DFT results

Calculations on the neutral Vac_Cd defect (4-fold site) in Cd4CsAs3 [R-3m, rhombohedral] (cell size N_atoms = 32) with r²SCAN+SOC yield a density of electronic states g(E) within roughly 0.4 eV on either side of the Fermi level of 0.321 states/eV per atom.